Calculated properties

an isolated Si⁰–P⁰ atom pair (putative electronic ground state) was studied in scalar-relativistic r2SCAN, where its highest occupied molecular orbital (HOMO) energy at r = 1.5 Å equals -6.40 eV, its highest occupied molecular orbital (HOMO) energy at r = 1.6 Å equals -6.70 eV and its highest occupied molecular orbital (HOMO) energy at r = 1.8 Å equals -6.63 eV.
Within scalar-relativistic r2SCAN, an isolated Mg⁰–Cs⁰ atom pair (putative electronic ground state) is found to have a highest occupied molecular orbital (HOMO) energy at r = 0.5 Å of -2.89 eV, a highest occupied molecular orbital (HOMO) energy at r = 0.6 Å of -3.32 eV, a highest occupied molecular orbital (HOMO) energy at r = 0.7 Å of -3.11 eV, a highest occupied molecular orbital (HOMO) energy at r = 0.8 Å of -3.12 eV, a highest occupied molecular orbital (HOMO) energy at r = 0.9 Å of -2.87 eV and a highest occupied molecular orbital (HOMO) energy at r = 1 Å of -2.96 eV.
an isolated V⁰–Tl⁰ atom pair (putative electronic ground state) was studied in scalar-relativistic r2SCAN, where its highest occupied molecular orbital (HOMO) energy at r = 0.3 Å equals -5.67 eV, its highest occupied molecular orbital (HOMO) energy at r = 0.35 Å equals -5.59 eV, its highest occupied molecular orbital (HOMO) energy at r = 0.4 Å equals -3.87 eV, its highest occupied molecular orbital (HOMO) energy at r = 0.45 Å equals -4.05 eV, its highest occupied molecular orbital (HOMO) energy at r = 0.5 Å equals -4.04 eV and its highest occupied molecular orbital (HOMO) energy at r = 0.6 Å equals -4.56 eV.
Within scalar-relativistic r2SCAN, an isolated Mn⁰–Pb⁰ atom pair (putative electronic ground state) is found to have a highest occupied molecular orbital (HOMO) energy at r = 2.4 Å of -4.54 eV.
an isolated S⁰–Tc⁰ atom pair (putative electronic ground state) was studied in scalar-relativistic r2SCAN, where its highest occupied molecular orbital (HOMO) energy at r = 0.25 Å equals -5.37 eV, its highest occupied molecular orbital (HOMO) energy at r = 0.3 Å equals -5.38 eV, its highest occupied molecular orbital (HOMO) energy at r = 0.35 Å equals -5.14 eV, its highest occupied molecular orbital (HOMO) energy at r = 0.4 Å equals -4.62 eV, its highest occupied molecular orbital (HOMO) energy at r = 0.45 Å equals -4.60 eV and its highest occupied molecular orbital (HOMO) energy at r = 0.5 Å equals -4.85 eV.
Within scalar-relativistic r2SCAN, the La + La system (two neutral atoms in free space) (putative electronic ground state) is found to have a highest occupied molecular orbital (HOMO) energy at r = 1.4 Å of -3.46 eV, a highest occupied molecular orbital (HOMO) energy at r = 1.5 Å of -3.72 eV, a highest occupied molecular orbital (HOMO) energy at r = 1.6 Å of -3.56 eV, a highest occupied molecular orbital (HOMO) energy at r = 1.8 Å of -2.78 eV, a highest occupied molecular orbital (HOMO) energy at r = 2 Å of -2.39 eV and a highest occupied molecular orbital (HOMO) energy at r = 2.2 Å of -2.47 eV.
an isolated Rb⁰–Os⁰ atom pair (putative electronic ground state) was studied in scalar-relativistic r2SCAN, where its highest occupied molecular orbital (HOMO) energy at r = 2.4 Å equals -3.76 eV and its highest occupied molecular orbital (HOMO) energy at r = 2.6 Å equals -3.38 eV.
Within scalar-relativistic r2SCAN, an isolated pair of neutral C and Mo atoms (lowest electronic state found) is found to have a highest occupied molecular orbital (HOMO) energy at r = 0.125 Å of -5.06 eV, a highest occupied molecular orbital (HOMO) energy at r = 0.15 Å of -5.09 eV, a highest occupied molecular orbital (HOMO) energy at r = 0.2 Å of -5.14 eV, a highest occupied molecular orbital (HOMO) energy at r = 0.25 Å of -4.53 eV, a highest occupied molecular orbital (HOMO) energy at r = 0.3 Å of -3.48 eV and a highest occupied molecular orbital (HOMO) energy at r = 0.35 Å of -3.15 eV.
the Y + Y system (two neutral atoms in free space) (putative electronic ground state) was studied in scalar-relativistic r2SCAN, where its highest occupied molecular orbital (HOMO) energy at r = 2.2 Å equals -2.72 eV, its highest occupied molecular orbital (HOMO) energy at r = 2.4 Å equals -2.72 eV and its highest occupied molecular orbital (HOMO) energy at r = 2.6 Å equals -3.22 eV.
an isolated pair of neutral Cr and As atoms (lowest electronic state found) was studied in scalar-relativistic r2SCAN, where its highest occupied molecular orbital (HOMO) energy at r = 1.2 Å equals -3.95 eV, its highest occupied molecular orbital (HOMO) energy at r = 1.3 Å equals -3.76 eV, its highest occupied molecular orbital (HOMO) energy at r = 1.4 Å equals -3.89 eV, its highest occupied molecular orbital (HOMO) energy at r = 1.5 Å equals -4.41 eV, its highest occupied molecular orbital (HOMO) energy at r = 1.6 Å equals -4.81 eV and its highest occupied molecular orbital (HOMO) energy at r = 1.8 Å equals -5.13 eV.
Within scalar-relativistic r2SCAN, an isolated neutral Pt atom (lowest-energy state found with spin polarization allowed) is found to have a highest occupied orbital energy of -5.54 eV.
Within scalar-relativistic r2SCAN, an isolated K⁰–Ba⁰ atom pair (putative electronic ground state) is found to have a highest occupied molecular orbital (HOMO) energy at r = 0.6 Å of -2.82 eV, a highest occupied molecular orbital (HOMO) energy at r = 0.7 Å of -3.09 eV, a highest occupied molecular orbital (HOMO) energy at r = 0.8 Å of -3.08 eV, a highest occupied molecular orbital (HOMO) energy at r = 0.9 Å of -2.91 eV, a highest occupied molecular orbital (HOMO) energy at r = 1 Å of -3.08 eV and a highest occupied molecular orbital (HOMO) energy at r = 1.1 Å of -3.47 eV.
an isolated Ca⁰–Ti⁰ atom pair (putative electronic ground state) was studied in scalar-relativistic r2SCAN, where its highest occupied molecular orbital (HOMO) energy at r = 0.5 Å equals -6.78 eV, its highest occupied molecular orbital (HOMO) energy at r = 0.6 Å equals -7.62 eV, its highest occupied molecular orbital (HOMO) energy at r = 0.7 Å equals -6.40 eV, its highest occupied molecular orbital (HOMO) energy at r = 0.8 Å equals -4.89 eV, its highest occupied molecular orbital (HOMO) energy at r = 0.9 Å equals -4.97 eV and its highest occupied molecular orbital (HOMO) energy at r = 1 Å equals -4.07 eV.
an isolated H⁰–B⁰ atom pair (putative electronic ground state) was studied in scalar-relativistic r2SCAN, where its highest occupied molecular orbital (HOMO) energy at r = 0.25 Å equals -6.52 eV, its highest occupied molecular orbital (HOMO) energy at r = 0.3 Å equals -6.33 eV, its highest occupied molecular orbital (HOMO) energy at r = 0.35 Å equals -6.11 eV, its highest occupied molecular orbital (HOMO) energy at r = 0.4 Å equals -5.91 eV, its highest occupied molecular orbital (HOMO) energy at r = 0.45 Å equals -5.76 eV and its highest occupied molecular orbital (HOMO) energy at r = 0.5 Å equals -5.63 eV.
an isolated Pd⁰–Hf⁰ atom pair (putative electronic ground state) was studied in scalar-relativistic r2SCAN, where its highest occupied molecular orbital (HOMO) energy at r = 0.8 Å equals -4.38 eV, its highest occupied molecular orbital (HOMO) energy at r = 0.9 Å equals -4.49 eV, its highest occupied molecular orbital (HOMO) energy at r = 1 Å equals -4.34 eV, its highest occupied molecular orbital (HOMO) energy at r = 1.1 Å equals -4.21 eV, its highest occupied molecular orbital (HOMO) energy at r = 1.2 Å equals -4.08 eV and its highest occupied molecular orbital (HOMO) energy at r = 1.3 Å equals -3.81 eV.
an isolated Li⁰–Mo⁰ atom pair (putative electronic ground state) was studied in scalar-relativistic r2SCAN, where its highest occupied molecular orbital (HOMO) energy at r = 0.1 Å equals -4.40 eV, its highest occupied molecular orbital (HOMO) energy at r = 0.125 Å equals -4.42 eV, its highest occupied molecular orbital (HOMO) energy at r = 0.15 Å equals -4.44 eV, its highest occupied molecular orbital (HOMO) energy at r = 0.2 Å equals -4.51 eV, its highest occupied molecular orbital (HOMO) energy at r = 0.25 Å equals -4.54 eV and its highest occupied molecular orbital (HOMO) energy at r = 0.3 Å equals -4.53 eV.